Calculated properties

Within one-shot HSE06 on r²SCAN+rVV10 orbitals and geometries, an unsupported 8-cation-layer ZrO2 (011) slab cleaved from the antipolar Pbca phase (indexed on a 10.1 × 5.3 × 5.1 Å cell, with 6 H2O taken up on each face per 74 Å² cell) (remark: not checked against measurements; sensitive to the arrangement of H; the k-mesh can miss a band edge) is found to have an ionisation energy (mean of both faces) of 6.72 eV, an electron affinity (mean of both faces) of 1.25 eV and a theoretical band gap (counting any surface states) of 5.48 eV.
a free-standing (-101) slab of monoclinic (P21/c) Hf0.5Zr0.5O2 with 8 cation layers (Hf and Zr in alternate planes, with 1 × (O replaced by NH) on each face per 35 Å² cell) was studied in one-shot HSE06 on r²SCAN+rVV10 orbitals and geometries (remark: this method missed its lab check; sensitive to the arrangement of H; the k-mesh can miss a band edge), where its ionisation energy (from the bulk band edge, mean of both faces) equals 7.08 eV.
Within r²SCAN+rVV10, a free-standing (010) film of 6 cation layers cut from polar orthorhombic (Pca21) HfO2 (polar axis c, with 1 HCl taken up on each face per 26 Å² cell) (remark: the same calculation in HSE06 missed its lab check; sensitive to the arrangement of H; the k-mesh can miss a band edge) is found to have an ionisation energy (from the bulk band edge, mean of both faces) of 8.53 eV.